Calculations on the reaction Ge-H* + Si2H6 → Ge-SiH2(SiH3)* + H2 on Ge(100)-(2×1), with one H on each dimer atom (1.28 nm² cell) with optB88-vdW//r2SCAN+rVV10 (remark: r2SCAN+rVV10 missed its lab check on barriers; other bonds change too) yield an activation energy from the adsorbed state of 1.55 eV and an apparent activation energy relative to the separated reactants of 1.09 eV.
With rev-vdW-DF2//r2SCAN+rVV10, we obtain for the reaction [O]* + MoF6 → F* + [O]MoF5* at a full inhibitor layer of acetic acid (bound by AcOH → C2H3O* + O* + ½ H2; 3.9 per nm²) on clean molybdenum (110) surface (1.54 nm² cell) (remark: not checked against measurements; other bonds change too; what leaves is a radical) a ΔE, separated reactants → separated products of 3.80 eV.
Calculations on the reaction MoO2Br* + H2 → MoHOBr(OH)* on disordered RuO2 layer on Ru(0001), with 3.8 OH per nm² (a model of ruthenium's native oxide), carrying the product of O-H* + MoO2Br2 → O-MoO2Br* + HBr (1.57 nm² cell) with RPBE//r2SCAN+rVV10 (remark: not checked against measurements; its electronic state is in doubt; one patch of a glass that a learned potential made) yield an activation energy from the adsorbed state of 1.29 eV, an apparent activation energy relative to the separated reactants of 1.30 eV and a final-state energy with products adsorbed, relative to reactants at infinite separation of 0.42 eV.
With transition-state theory on rev-vdW-DF2//r2SCAN+rVV10, we obtain for the reaction O-H* + Ru(tmm)(CO)3 → O-Ru(CO)3(tmm·H)* (Ru(tmm)(CO)3 = tricarbonyl(trimethylenemethane)ruthenium) at a full inhibitor layer of (tert-butyl)(dimethylamino)dimethylsilane (bound by SiMe2(tBu)(NMe2) + H* → SiC6H15* + C2H7N; 0.7 per nm²) on methylated amorphous SiO2 with 2.8 × 10¹⁴ Si-CH3/cm² and 1.4 × 10¹⁴ OH/cm² (SiOCH model) (1.45 nm² cell, gas at 10 Pa) (remark: not checked against measurements; one patch of a glass that a learned potential made; the product can fall back, so it assumes a further step that takes 1 s; the slab may have a lower form; with estimated vibrations) a log10 of the site-normalized net reaction rate in s⁻¹ at 150 °C, with competing channels neglected of -20.3, a log10 of the site-normalized net reaction rate in s⁻¹ at 250 °C, with competing channels neglected of -19.1 and a log10 of the site-normalized net reaction rate in s⁻¹ at 350 °C, with competing channels neglected of -18.2.
With r2SCAN+rVV10, we obtain for the reaction C6H4N3* + H2O → benzotriazole + OH* at a full inhibitor layer of benzotriazole (bound by benzotriazole + OH* → C6H4N3* + H2O; 4.2 per nm²) on amorphous HfO2 with 6.7×10¹⁴ OH/cm² (1.19 nm² cell) (remark: one patch of a glass that a learned potential made) a dTS(H–N) of the bond formed in the reaction of 1.19 angstrom, a dTS(O–Hf) of the bond formed in the reaction of 2.17 angstrom, a dTS(O–H) of the bond cleaved in the reaction of 1.30 angstrom, a N-Hf interatomic distance at the TS geometry (shorter of two bonds broken in the reaction) of 2.41 angstrom, a nitrogen–hafnium distance in the transition state for the longer of the two such bonds broken in the reaction of 3.44 angstrom and a lower limit on the imaginary-mode wavenumber at the TS of 647 cm^-1.
Calculations on the reaction Mo(NtBu)2(NMe2)* + H2 → MoH(NtBu)2* + HNMe2 (with further changes of bonds) on O-Mo(NtBu)2(NMe2)* on amorphous TiO2 (4.1 OH nm⁻²) formed from (tBuN)2(NMe2)2Mo and O-H* by HNMe2 elimination (1.46 nm² cell, gas at 10 Pa) with transition-state theory on r2SCAN+rVV10 (remark: not checked against measurements; one patch of a glass that a learned potential made; other bonds change too; the precursor's own reaction is doubtful) yield an Arrhenius activation energy of the surface reaction starting from the adsorbed state at 250 °C of 0.46 eV, a log10 A (s⁻¹), reaction from the adsorbed state, 250 °C of 11.2, a common logarithm of the forward reaction rate coefficient (per second, from the adsorbed state) at 250 °C of 6.8, a log kb (base 10, backward reaction, s⁻¹) at 250 °C of 4.4, an Ea,des of the gaseous product at 250 °C (Arrhenius) of 0.98 eV and a log10 of the pre-exponential of the product desorption step in s⁻¹ at 250 °C of 17.4.
Calculations on tetrakis(dimethylamido)hafnium adsorbed on O-precovered W(110) (θ = 0.5 ML, threefold hollows, 2×1 structure) (1.13 nm² cell) with r2SCAN+rVV10 (remark: the adsorbed molecule has a nearly broken bond) yield a shortest Hf–W distance between the molecule and the surface (Hf in the molecule, W in the surface) of 3.13 angstrom.
With transition-state theory on rev-vdW-DF2//r2SCAN+rVV10, we obtain for (cyclopentadienyl)tris(dimethylamido)hafnium adsorbed on Si0.5Ge0.5(100)-(2×1) slab with one H adsorbed on each atom of the surface dimers (1.22 nm² cell) (remark: not checked against measurements; one random arrangement of the alloy) a log10 k_des (k_des in s⁻¹) for desorption of the intact molecule at 150 °C of 12.7.
Calculations on bis(ethylcyclopentadienyl)ruthenium adsorbed on a full inhibitor layer of acetone (bound by acetone → C3H5O* + ½ H2; 4.4 per nm²) on clean ruthenium (0001) surface (1.57 nm² cell) with r2SCAN+rVV10 (remark: not checked against measurements) yield a molecular adsorption energy (negative if bound) of -0.81 eV.
Calculations on the reaction InMe3 → C3H8In* + H* (by C-H scission, on the surface's metal atoms; InMe3 = trimethylindium) at a full inhibitor layer of butanethiol (bound by BuSH → C4H9S* + ½ H2; 5.6 per nm²), less one molecule per cell, on bare TiN(100) slab (1.78 nm² cell, gas at 10 Pa) with transition-state theory on optB88-vdW//r2SCAN+rVV10 (remark: not checked against measurements; from a constrained structure, not a true saddle; its electronic state is in doubt; the reference layer relaxed to a lower form; with estimated vibrations) yield a common logarithm of the forward reaction rate coefficient (per second, from the adsorbed state) at 250 °C of -13.8.
Calculations on the reaction Mo(PhEt)* + H2 → MoH(PhEt·H)* on AlN(0001), with NH2 on three in four of the top Al atoms and NH3 on the rest, carrying the product of Mo(PhEt)2 → Mo(PhEt)* + PhEt (1.00 nm² cell) with rev-vdW-DF2//r2SCAN+rVV10 (remark: not checked against measurements; its electronic state is in doubt; the path runs on past a lower product; the polar slab has an unscreened field; the precursor's own reaction is doubtful; the reference surface relaxed to a lower form) yield a final-state energy with products adsorbed, relative to reactants at infinite separation of 0.69 eV.
With transition-state theory on rev-vdW-DF2//r2SCAN+rVV10, we obtain for tricarbonyl(trimethylenemethane)ruthenium adsorbed on clean tantalum (110) surface (1.23 nm² cell, gas at 10 Pa) (remark: this method missed its lab check on desorption; the adsorbed molecule has a nearly broken bond) a log10(equilibrium coverage) of the molecularly adsorbed species at 250 °C, as a fraction of sites and with reactions neglected of 0.0.
Calculations on the reaction RuCp2 → Ru(C5H5)* + C5H5* (RuCp2 = bis(cyclopentadienyl)ruthenium) on clean cobalt (0001) surface (0.84 nm² cell, gas at 10 Pa) with transition-state theory on rev-vdW-DF2//r2SCAN+rVV10 (remark: this method missed its lab check on sticking probabilities; a higher saddle may lie on the way; crowded by its periodic images; the adsorbed molecule has a nearly broken bond; the product can fall back, so it assumes a further step that takes 1 s) yield a log10 of the site-normalized net reaction rate in s⁻¹ at 150 °C, with competing channels neglected of 2.9, a log10 of the site-normalized net reaction rate in s⁻¹ at 250 °C, with competing channels neglected of 4.0, a log10 of the site-normalized net reaction rate in s⁻¹ at 350 °C, with competing channels neglected of 3.6 and a log10 of the site-normalized net reaction rate in s⁻¹ at 450 °C, with competing channels neglected of 1.8.
With transition-state theory on r2SCAN+rVV10, we obtain for the reaction Ru(tmm)(CO)3 → Ru(tmm)(CO)2* + CO* (Ru(tmm)(CO)3 = tricarbonyl(trimethylenemethane)ruthenium) at a full inhibitor layer of thiophene (bound by thiophene → C4H3S* + ½ H2; 4.7 per nm²), less one molecule per cell, on clean copper (111) surface (1.48 nm² cell, gas at 10 Pa) (remark: not checked against measurements; from a constrained structure, not a true saddle; the inhibitors move aside, over an unknown barrier; with estimated vibrations) a log10 A (s⁻¹), reaction from the adsorbed state, 250 °C of 12.6 and a common logarithm of the forward reaction rate coefficient (per second, from the adsorbed state) at 250 °C of -6.3.
With transition-state theory on r2SCAN+rVV10, we obtain for the reaction O-[C3H9Si]* + HfCl4 → O-HfCl3* + [C3H9Si]Cl at a full inhibitor layer of (dimethylamino)trimethylsilane (bound by SiMe3(NMe2) + H* → SiC3H9* + C2H7N; 2.8 per nm²) on Co native oxide surface model: wurtzite CoO(0001), 5.7 OH/nm², all bridging (1.40 nm² cell, gas at 10 Pa) (remark: not checked against measurements; other bonds change too; with estimated vibrations) a log10 of the site-normalized net reaction rate in s⁻¹ at 150 °C, with competing channels neglected of -11.7, a log10 of the site-normalized net reaction rate in s⁻¹ at 250 °C, with competing channels neglected of -10.0 and a log10 of the site-normalized net reaction rate in s⁻¹ at 350 °C, with competing channels neglected of -8.8.
With transition-state theory on optB88-vdW//r2SCAN+rVV10, we obtain for H2 adsorbed on amorphous MoO3 with 4.1 OH per nm² (a model of molybdenum's native oxide), carrying the product of O-H* + Mo(NMe2)4 → O-Mo(NMe2)3* + HNMe2 (1.46 nm² cell, gas at 10 Pa) (remark: not checked against measurements; includes a rearrangement of the surface; its electronic state is in doubt; one patch of a glass that a learned potential made; the precursor's own reaction is doubtful) a log10(equilibrium coverage) of the molecularly adsorbed species at 250 °C, as a fraction of sites and with reactions neglected of -9.7.